## single Zn adatom on a pseudomorphic Zn monolayer on Cu(111)
transition-state theory on PBEsol with r2SCAN+rVV10's prefactor results
remark: not checked against measurements; the added element's arrangement is assumed; only a scale, as the barrier is under 3 kT
jump rate per path along the easiest diffusion direction at 25 °C: 4.7e+11 s⁻¹
jump rate per path along the easiest diffusion direction at 100 °C: 5.7e+11 s⁻¹
jump rate per path along the easiest diffusion direction at 250 °C: 7.1e+11 s⁻¹
jump rate per path along the easiest diffusion direction at 400 °C: 7.9e+11 s⁻¹

## Cu/Pd(2 ML)/Ru(0001) (single adatom, pseudomorphic film)
transition-state theory on PBEsol with r2SCAN+rVV10's prefactor results
remark: not checked against measurements; the added element's arrangement is assumed
jump rate per path along the easiest diffusion direction at 25 °C: 2.7e+10 s⁻¹
jump rate per path along the easiest diffusion direction at 100 °C: 6.6e+10 s⁻¹